DFT results

formula; space group; method; remark; cell volume per atom [Å³/atom]
tetragonal InPd₃Pt₄; I4/mmm, tetragonal; hybrid DFT (HSE06); -; 15.5
RaSrO2; R-3m; DFT (r2SCAN); -; 20.2
trigonal AsP; P3̄m1, trigonal; DFT (LDA); doubtful: it relaxed to a cell whose proportions differ from the given one's by over 8%; 20.3
trigonal HgS₅SeZn₅; P3m1, trigonal; DFT (PBEsol); -; 20.7